formula  symmetry  system  method  remark  result
monoclinic Mo2 Ta2 W1  C2/m, #12  +1.5% equibiaxial strain in (001), other strain components zero  PET-MAD-S 1.6 (machine-learned potential)  -  total energy per atom referenced to zero strain 9.622 meV per atom; mean biaxial stress (tension positive) 6.086 GPa
L10 PdPt  P4/mmm, #123  -  r2SCAN  without LO-TO splitting  highest optical phonon frequency at Γ 208 cm⁻¹
tetragonal As1 N2 Zr2  I4/mmm, #139  at 2 GPa  PBEsol  -  volume 15.6 Å³ per atom
hexagonal La2 Mo1 N2 O2  P-6m2, #187  -  PBEsol  doubtful  DOS spin polarization near EF -18.91 %
trigonal Al1 N2 Y1  P3m1, #156  -  HSE06+D3(BJ)  -  computed lowest direct band-gap energy E_dir 3.667 eV
tetragonal Ag1 Br6 Cs1 Pb2  P4/mmm, #123  -  PBE  -  computed band gap 0.86 eV
CsCl-type YIr  -  -  LDA  doubtful  density of states within about 0.2 eV of the Fermi energy 0.242 states/eV per atom; mean Fermi speed 2.358 10⁵ m/s
monoclinic Al1 Cl2 Nb1 P2  P2/m, #10  -  WC  doubtful  density of states within about 0.2 eV of the Fermi energy 0.539 states/eV per atom
S1 Se5 Ti3  -  freestanding sheet  PBE  -  ionization potential (IP) 6.18 eV
orthorhombic Al8 Cd2 Ni2 Pr1  Cmcm, #63  -  PBE  -  volume 17.0 Å³ per atom
cubic ordered In0.75Ga0.25Sb  P-43m, #215  -  LDA  -  volume 32.4 Å³ per atom
orthorhombic Cd1 Mn2 O4  Fddd, #70  -  revPBE  -  me* 0.94 m₀
orthorhombic O4 Si1 Ti1  Cmmm, #65  (010) biaxial strain, ε = +0.8%  HSE06  -  computed lowest direct band-gap energy E_dir 2.597 eV
cubic Al5 Au1 S8  F-43m, #216  -  AM05  -  polycrystalline shear modulus in the Voigt-Reuss-Hill approximation 35.54 GPa; aggregate Young's modulus Y (VRH) 94.39 GPa; elastic constant C11 120.6 GPa; elastic constant C12 76.91 GPa; elastic constant C44 49.24 GPa
HFeO2  Cmcm  -  PBEsol  -  magnetization M 0.25 μB/atom
rhombohedral As4 In5 N1  R3m, #160  -  PBEsol  -  heat of formation -0.02 eV per atom